At the PBEsol level, ZnCdBeTe3 in P3m1 shows a bulk modulus of 49 GPa.